DFT results

We ran r²SCAN+rVV10 on C27H18Br2 [#5] and found that its bulk modulus B0 is 10 GPa.
We ran r2SCAN meta-GGA on Ca3Pd2Ge3 [#63] and found that its Pd–Ge nearest-neighbor distance is 2.54 angstrom and its Ca–Ge nearest-neighbor distance is 3.05 angstrom.
We ran r²SCAN+rVV10 on Ca2S [R-3m] and found that its interband ε2 at 3 eV is 0.83 and its interband ε2 at 5 eV is 3.8.
When LaFeGa6 [#123] is calculated with r2SCAN meta-GGA, the atomic volume is 18.5 A^3/atom.
We ran r2SCAN meta-GGA on Ca5RhAg4 [#123] and found that its atomic volume is 23.8 A^3/atom.
When DyTmAg2Te4 [#35] is calculated with r²SCAN+rVV10, the Ag–Te nearest-neighbor distance is 2.87 angstrom, the Tm–Te nearest-neighbor distance is 2.98 angstrom and the Dy–Te nearest-neighbor distance is 3.02 angstrom.
When Sr2Pt7 [R-3m] is calculated with r2SCAN meta-GGA, the Pt–Pt nearest-neighbor distance is 2.67 angstrom and the Sr–Pt nearest-neighbor distance is 3.14 angstrom.
We ran r2SCAN meta-GGA on NiPdPt2 [#160] and found that its density of states at the Fermi level with spin-orbit coupling is 0.61 per eV per atom.
We ran r2SCAN meta-GGA on cesium tetrafluoroarsenite (CsAsF4) [#4] and found that its As–F nearest-neighbor distance is 1.76 angstrom and its Cs–F nearest-neighbor distance is 3.05 angstrom.
We ran r2SCAN meta-GGA on V6IrAl [#38] and found that its reflectance at 450 nm is 56 %, its reflectance at 550 nm is 57 %, its reflectance at 633 nm is 63 % and its reflectance at 650 nm is 63 %.
We ran r2SCAN meta-GGA on La2AlSi3 [#44] and found that its avg. Bader vol. (La) is 22.9 Å³, its avg. Bader vol. (Al) is 13.8 Å³ and its avg. Bader vol. (Si) is 24.9 Å³.
When Zr2Pt3Si4 [#64] is calculated with r2SCAN meta-GGA, the atomic volume is 15.6 A^3/atom.